PBE+U predicts that Eu2CdB6O12 (R-3) has a volume of 12.0 Å³ per atom. Experimentally, NiB (oC8, Cmcm) has a = 2.93 Å (on the paper's own axes). Experimentally, unstrained NiB (CrB type, Cmcm) has a density of 7.13 g/cm³. DFT-PBEsol gives NiB (Cmcm) (+0.75% uniaxial strain along [001]) a lattice constant a of 2.878 Å, a lattice constant b of 7.300 Å, a lattice constant c of 2.992 Å, a density of 7.344 g/cm³, a mean distance to the nearest neighbour of 1.939 Å and a shortest distance from B to its first shell of neighbours of 1.795 Å. DFT-PBEsol gives L10 PdZn (P4/mmm) a density of states within about 0.2 eV of the Fermi level of 0.214 states/eV per atom and a mean Fermi velocity of 10.88 10⁵ m/s. MACE-MPA-0 (machine-learned potential) predicts that ZrTa2Ge2Si4 (C2) has a shear modulus (Hill average) of 116.4 GPa, a Young's modulus (Hill average) of 289.9 GPa, a Poisson's ratio (Hill average) of 0.245, a longitudinal speed of sound in a polycrystal of 6.388 km/s, a transverse speed of sound in a polycrystal of 3.713 km/s and an elastic Debye temperature of 491.6 K.